Computed values

formula  case  theory  remark  result
SiH2Cl2 adsorbed on Si-terminated NiSi2(111) precovered with 15.6 Ni per nm²  1.15 nm² cell  rev-vdW-DF2  an adsorbed state may be short-lived; it may split as it lands  shortest adsorbate-to-substrate Si–Ni bond distance 2.30 angstrom; shortest bond from adsorbate Si to surface Si 2.81 angstrom; shortest adsorbate-to-substrate H–Ni bond distance 1.53 angstrom; shortest adsorbate-to-substrate Cl–Ni bond distance 2.33 angstrom; maximum Cl-Si bond length within the adsorbate 2.20 angstrom; intra-adsorbate Si–H bond length 1.77 angstrom
SiFI2 adsorbed on Ni/Si-terminated NiSi(010) (axes b < a < c)  -  rev-vdW-DF2  -  shortest adsorbate-to-substrate Si–Ni bond distance 2.17 angstrom; shortest adsorbate-to-substrate I–Si bond distance 2.71 angstrom; intra-adsorbate F–Si bond length 1.61 angstrom; maximum Si-I bond length within the adsorbate 2.80 angstrom
SiH3N(CH3)2/Ni(100) (clean surface)  coverage 1.04 per nm², reacted: split into SiC2H6N (on Ni) and 3 × H (on Ni), 3 Si-H bonds opened  rev-vdW-DF2  -  shortest Si(adsorbate)-Ni(surface) bond length 2.23 angstrom